F/Ag(111) with 13.9 F atoms nm⁻² adsorbed on the originally clean surface, reaction HF(g) → F(surface) + 1/2 H2(g), 0.86 nm² cell
functional: r2SCAN+rVV10
remark: this method missed its lab check; a rebuilt layer, which a real surface needn't reach
average ΔE of reaction over the coverage range from zero to the present coverage: 0.26 eV